First-principles data

r²SCAN gives an extra Ni atom in methyl-doped organosilicate glass (SiCOH) at one CH3 to three Si (charge 0 e, most stable site in each amorphous cell, cell-averaged) (remark: this method missed its lab check; the glass is a bond-switching model) a dNN of Ni of 1.79 Å.
r²SCAN gives an additional Ni atom in porous low-k organosilicate (SiCOH) containing two CH3 groups for every three Si (charge 0 e, most stable site in each amorphous cell, cell-averaged) (remark: this method missed its lab check; the glass is a bond-switching model) a dNN of Ni of 1.70 Å.
RPBE predicts that substitutional Ni on the Fe site at the 1/2⟨111⟩ edge dislocation in iron in Im3̄m, #229 (1/2⟨111⟩(110) slip system, dislocation line along ⟨112⟩, one defect every 7.0 Å along the dislocation) has a Ni nearest-neighbour distance at the dislocation core of 2.30 Å, a Loewdin partial charge of the nickel atom at the dislocation core of 0.25 e, a separation between the most favourable binding site and the centre of the dislocation core of 0.7 Å and an excess Voronoi cell volume at its preferred segregation site in the solute-free core of -2.3 %.
r²SCAN gives an additional nickel atom in the amorphous As₂Se₃ matrix (charge +3 e, most stable site in each amorphous cell, cell-averaged) (remark: this method missed its lab check; a learned potential made the glass; charge or spin leaves the guest in some cells; the guest binds to a flaw of the glass in some cells) a dNN of Ni of 2.38 Å.